Computed values

GGA-PBEsol gives FeCo2Rh [Pmm2] (remark: not the ground state) a crystallographic density Dx of 9.987 g/cm³, a mean NN distance of 2.451 Å, an a of 2.571 Å, a b-axis length of 3.485 Å, a c-axis lattice parameter of 5.134 Å and a minimum pair distance r_min around Rh sites of 2.531 Å.
PET-OMAD-S (machine-learned potential) gives BaIrRh2In4 [R-3m] (+4.5% biaxial strain in the (11-20) plane, other dimensions held) a strain-induced change in total energy of 36.98 meV/atom and an average in-plane stress (tensile positive) of 5.277 GPa.
r²SCAN predicts that Sr2Ag2PSb [#187] has an a of 4.614 Å, a c-axis lattice parameter of 8.483 Å, a crystallographic density Dx of 5.772 g/cm³, a mean NN distance of 2.890 Å, a minimum first-shell coordination distance d_min of P of 2.664 Å and a longest center-to-vertex distance in the P coordination polyhedron of 2.664 Å.
HSE06 gives carbon diselenide [#194] a N(E) within ~0.2 eV of EF of 0.505 states/eV per atom.
r²SCAN predicts that GeSc2S4 [I-4m2] has a calculated band gap Eg of 0.55 eV.
GGA-PBEsol predicts that Ta8Nb2Pd [C2/m] (-1.6% uniaxial strain along [010]) has an average volume per atom of 17.2 Å³ per atom.
GGA-PBEsol gives TaCu3Al2 [P63/mmc] a N(E) within ~0.4 eV of EF of 0.350 states/eV per atom, a Hill shear modulus of 65.09 GPa, an aggregate Young's modulus Y (VRH) of 171.7 GPa, a C11 of 270.4 GPa, a C12 of 131.7 GPa and a C13 of 83.51 GPa.
r²SCAN+D3(BJ) predicts that Bi4Te3 [#166] has an average volume per atom of 35.0 Å³ per atom.
optB88-vdW gives MnRh2Cd4 [#123] (same cell size and shape as MnRh2Ga4) a net magnetization of 0.00 μ_B/atom.
r²SCAN predicts that La2VNiO6 [R-3] (remark: not the ground state) has an average volume per atom of 11.8 Å³ per atom.
HSE06+BSE gives SiI4 [I-43m] a ground-state direct-exciton binding energy of 1.340 eV.
GGA-PBEsol gives barium silicofluoride [#148] (same cell size and shape as SrSiF6) a median ħω of optical transitions of 16.84 eV.